cyclo-CH2CH2CH2CH2CH2CH2CH2CH_ads at the Ir(100) surface; rev-vdW-DF2; d_min(C–Ir), adsorbate C to surface Ir 2.14 Å; d_min(H–Ir), adsorbate H to surface Ir 1.93 Å; d_max(C-C) within the adsorbate 1.54 Å; C-H bond length of the adsorbed species 1.17 Å